Simulation summary

## 4H-SiC, Pt interstitial, 4H polytype, charge state 0
r2SCAN results
remark: such values missed their lab check; the frozen core may make Si's shifts 10 to 20% too large
defect-induced change in the 2p binding energy of one silicon atom 2.1 Å from the center of the defect (initial-state model, relative to the perfect crystal): 0.10 eV
initial-state Si 2p core-level binding-energy shift relative to the perfect crystal (single atom 2.3 Å from the defect center, lower value of the 2 inequivalent sites at that distance): 0.05 eV
initial-state Si 2p core-level binding energy shift relative to the pristine crystal for an atom 2.3 Å from the defect center (higher value of 2 inequivalent site types at that distance): 0.46 eV
defect-induced change in the 2p binding energy of one silicon atom 2.5 Å from the center of the defect (initial-state model, relative to the perfect crystal): -0.13 eV
defect-induced change in the 2p binding energy of one silicon atom 2.6 Å from the center of the defect (initial-state model, relative to the perfect crystal): 0.14 eV
defect-induced change in the 2p binding energy of one silicon atom 2.8 Å from the center of the defect (initial-state model, relative to the perfect crystal): -0.01 eV